DFT results

crystal & symmetry & case & functional & remark & result \\
\hline
polar orthorhombic (Pca21) ZrO2 with N on 3.12% of the anion sites and H on 3.12% of the anion sites & - & Zr32O60N2H2 periodic cell, no epitaxial constraint, relaxed lattice & r²SCAN+rVV10 & not checked against measurements & ⟨ε∞⟩ 5.19 \\
amorphous SiO2 with 4.1 OH per nm² & - & etch step (*O)2SiF(OH) + HCl(g) → (*O)2SiClF + H2O(g) (HCl replacing OH), at a site where one Si atom starts bonded to F at 1.59, O at 1.59, O at 1.61, O at 1.63 Å, 1.45 nm² cell & r²SCAN+rVV10 & not checked against measurements; one patch of a glass that a learned potential made; one site of one small amorphous model; the reference surface relaxed to a lower form; the surface is metastable, as it has a lower form & E_ads of the reactant prior to reaction (more negative = stronger binding) -0.34 eV; ΔE_rxn (separated reactants → separated products) 0.30 eV; reaction energy with products still adsorbed, relative to the separated reactants -0.24 eV; energy to desorb the gaseous product 0.54 eV \\
gas-phase ion-pair formation e⁻ + SnH2(NCMe) → SnH2⁻ + MeCN⁺ + e⁻ & - & NCMe: acetonitrile & B2GP-PLYP-D3(BJ)//ωB97X-D3(BJ) & not checked against measurements & thermochemical threshold Eth(0 K) 11.57 eV \\
vacancy-compensated Ba-doped Pca2₁ HfO2, Ba on 3.12% of cation sites and vacancies on 1.56% of O sites & - & (111) film with εxx = εyy = +1% in the film plane, one Hf31BaO63 SQS supercell, homogeneous reversal, former spacer layers carrying the polarization afterwards and former polar layers acting as spacers & DFT-PBEsol & not checked against measurements & polarization reversal barrier 76.8 meV per formula unit; energy difference between the reversed and initial states at fixed dopant positions 22.6 meV per formula unit; half of the polarisation reversal 2P_s along the c-axis 47.9 μC cm⁻² \\
the aqueous cleavage of the Ge-S bond of Ge(OH)3-SGeH3 (a cluster model of sulfur-passivated germanium) by H2O2 (keeping its O-O bond) & - & 3 further explicit waters, etchant at 1 mol/L, associative path & ωB97M-V/C-PCM//B3LYP-D4 & this method missed its lab check & Gibbs free energy of the reactant complex relative to the separated reactants at 25 °C 18.5 kJ mol⁻¹; ΔG_TS1 vs. isolated reactants (Ge–O bond making plus 2 H transfers, T = 25 °C) 68.5 kJ mol⁻¹; Gibbs free energy of the first intermediate (adduct) relative to the separated reactants at 25 °C 57.7 kJ mol⁻¹; TS2 free energy referenced to the free reactants (H-transfer step, T = 25 °C) 97.5 kJ mol⁻¹; relative free energy at 25 °C of the adduct formed as the second intermediate, with the sum of the isolated reactants set to zero 76.8 kJ mol⁻¹; G(TS3, Ge-S breaking) − ΣG(isolated reactants) at 25 °C 77.9 kJ mol⁻¹ \\
H elimination from cyclo[CH2CH2CH2CHCH2CH2CHCH]* on Ru(0001) to give cod* + H* & - & cod: 1,5-cyclooctadiene & RPBE//rev-vdW-DF2 & - & reaction barrier measured from the adsorbed reactant 0.65 eV \\
the gas-phase dissociative ionization e⁻ + CHF2OCH3 → CHF2⁺ + OCH3 + 2 e⁻ & - & parent molecule: difluoromethyl methyl ether & PBE0-D3(BJ)//ωB97X-D3(BJ) & - & thermochemical threshold Eth(0 K) 12.85 eV \\
one N atom replacing one O atom in amorphous In-Zn oxide (In:Zn atomic ratio 1:1) & - & at an O site with original bond lengths of 1.97, 1.98 and 2.02 Å (Zn–O) and 2.21 Å (In–O) & HISS & a learned potential made the glass; not checked against measurements, and a related check on crystals missed; one site in one model & (1+/1-) defect level below the bottom of the conduction band 0.93 eV; (1+/1-) defect level above the top of the valence band 1.83 eV \\
reaction Al(dmap)I2* → AlI2* + dmap* on Al/Ni-terminated NiAl(110) & - & dmap: 1-dimethylamino-2-propoxide & optB88-vdW//rev-vdW-DF2 & the same calculation in rev-vdW-DF2 missed its lab check; the barrier may be far too high, as the path may not begin at the reactant's lowest pose; DFT didn't follow the whole path & saddle-point energy with respect to the gaseous reactant -0.81 eV \\
scandium copper silicide (ScCu2Si2) & I4/mmm, no. 139 & (101) single crystal, transport along [010], fully diffuse surface scattering (p = 0) & r²SCAN + a Boltzmann size-effect model & not checked against measurements; its bulk resistivity comes from a calculation that missed its lab check & 295 K resistivity of a square nanowire, 5 nm × 5 nm cross-section 48.4 μΩ·cm; 295 K resistivity of a square nanowire, 10 nm × 10 nm cross-section 28.9 μΩ·cm; 295 K resistivity of a square nanowire, 20 nm × 20 nm cross-section 18.8 μΩ·cm \\
non-crystalline HfO2 with 6.7 surface OH groups per square nanometer & - & inhibitor layer of acetylacetone (enol) (bound by Hacac + OH* → C5H7O2* + H2O), 1.19 nm² of surface per supercell & HSE06-D3(BJ)//r²SCAN+rVV10 & r2SCAN+rVV10 missed its lab check on layers' densities and losses; one patch of a glass that a learned potential made & number of molecules per unit area at saturation (until sites run out or further molecules gain over 1.1 eV less than the first) 3.3 molecules per nm² \\
MoOBr3 on Mo(111) & - & - & rev-vdW-DF2 & some starts fell apart, so it may be short-lived & ΔZPE_ads 0 eV; net charge of the adsorbed species by Bader analysis -1.77 e; ΔΦ_ads at an area of 1.2 nm² per adsorbate 0.43 eV; maximum harmonic vibrational wavenumber of the adsorbate 461 cm-1 \\